Calculated properties

- vacancy-compensated Pr-doped Pca2₁ ZrO2, Pr on 12.5% of cation sites and vacancies on 3.12% of O sites, cell and ions relaxed to zero stress, single Zr28Pr4O62 SQS cell, single-domain state, 1 along the long axis, 3 along P measured from the fluorite phase: DFT (r2SCAN) (remark: not checked against measurements; the polar phase is strongly distorted) elastic stiffness coefficient c11 (Voigt notation) 287 GPa, elastic stiffness coefficient c22 (Voigt notation) 378 GPa, elastic stiffness coefficient c33 (Voigt notation) 364 GPa, elastic stiffness coefficient c23 (Voigt notation) 130 GPa, elastic stiffness coefficient c13 (Voigt notation) 88 GPa, elastic stiffness coefficient c12 (Voigt notation) 113 GPa
- vacancy-compensated Tm-doped Pca2₁ Hf0.5Zr0.5O2, Tm on 6.25% of cation sites and vacancies on 1.56% of O sites, cell and ions relaxed to zero stress, single Hf15Zr15Tm2O63 SQS cell, single-domain state, 1 along the long axis, 3 along P measured from the fluorite phase: hybrid DFT (HSE06) (remark: not checked against measurements) elastic stiffness coefficient c11 (Voigt notation) 352 GPa, elastic stiffness coefficient c22 (Voigt notation) 397 GPa, elastic stiffness coefficient c33 (Voigt notation) 396 GPa, elastic stiffness coefficient c23 (Voigt notation) 130 GPa, elastic stiffness coefficient c13 (Voigt notation) 105 GPa, elastic stiffness coefficient c12 (Voigt notation) 138 GPa
- polar orthorhombic (Pca21) ZrO2 with Tb on 18.8% of the cation sites and compensating vacancies on 4.69% of the O sites, stress-free, one quasi-random Zr26Tb6O61 cell, single domain, axis 1 the long one and 3 along the polarization as counted from fluorite: hybrid DFT (HSE06) (remark: not checked against measurements; the polar phase is strongly distorted; a more distorted form of the stress-free polar phase is lower) elastic stiffness coefficient c11 (Voigt notation) 296 GPa, elastic stiffness coefficient c22 (Voigt notation) 372 GPa, elastic stiffness coefficient c33 (Voigt notation) 372 GPa, elastic stiffness coefficient c23 (Voigt notation) 127 GPa, elastic stiffness coefficient c13 (Voigt notation) 91 GPa, elastic stiffness coefficient c12 (Voigt notation) 118 GPa